mBEEF predicts that TiNiAl2 (Cmcm) has a density of states within about 0.2 eV of the Fermi level of 0.534 states/eV per atom.
optB88-vdW predicts that a Sr-on-Ba substitution (Sr_{Ba}) in Ba-Mg-Au compound BaMgAu (P-6m2) (1 of 8 replaced) has a density of states within about 0.4 eV of the Fermi level of 0.690 states/eV per atom.
SOGGA predicts that the (010) surface of V3Mo (Immm) (12.8 Å film) has a work function of 4.76 eV.
PBEsol gives the (101) surface plane of Sr-Cu compound Sr2Cu (I4/mcm) (t_film = 12.9 Å) a density of states within about 0.2 eV of the Fermi level of 0.742 states/eV per atom.
r2SCAN predicts that the (010) surface of Au6Ag5Ge (C2/m) (13.0 Å film) has a density of states within about 0.2 eV of the Fermi level of 0.275 states/eV per atom.
In the lab, bulk Ca2Nb2O7 (phase not stated) shows a band gap of 4.3 eV (powder). vdW-DF3-opt1 gives the (110) surface plane of calcium niobium oxide (Ca2Nb2O7) (C2/m) (t_film = 10.9 Å) a calculated band gap of 3.98 eV.
HSE06 predicts that the (100) surface of MnAu3 (I4/mmm) (8.0 Å film) has a spin polarisation near the Fermi level of -32.44 % and a largest spin moment on one atom of 4.637 μB.
HSE06 gives the (0001) surface plane of Pt-Ag compound Pt3Ag2 (R-3m) (t_film = 11.7 Å) a calculated band gap of 0.00 eV.
r²SCAN+D3(BJ)+SOC predicts that the (110) surface plane of Mg-Zr-Pt-Pd compound MgZrPtPd (F-43m) (t_film = 13.7 Å) has a work function of 3.96 eV.
PBEsol gives molybdenum bismuth fluoride (MoBiF6) (R-3) a mean electron mass of 0.80 electron masses.
PBEsol+SOC predicts that a Sb-on-Ru substitution (Sb_{Ru}) in Ru-Al compound RuAl2 (I4/mmm) (1 of 9 replaced) (remark: doubtful: the moment doesn't fit the electron count, so bands are partly filled on this k-mesh) has a net spin moment of the cell of 0.838 μB, a largest spin moment on one atom of 0.152 μB and a largest orbital moment on one atom, in size of 0.001 μB.
LDA gives cation-ordered orthorhombic ZnTiN2(010) (t_film = 9.7 Å) an electron affinity of 2.96 eV.
r2SCAN predicts that potassium rhodium selenide (KRhSe2) (P-3m1) has a volume of 23.1 Å³ per atom.
AM05 gives a neutral In vacancy in InAl3P3Sb (R3m) (32-atom cell, from the pure elements) (remark: doubtful: it includes the strain energy of another functional's geometry) a defect formation energy of 3.57 eV.
HSE06 gives the Ti-Nb-Co-Cu compound Ti3NbCo4Cu2 (Amm2) a volume of 13.2 Å³ per atom.
r²SCAN+rVV10 gives ordered CdGeP1.5As0.5 (C2) (remark: doubtful: it includes the strain energy of another functional's geometry) an energy of formation of -0.14 eV per atom.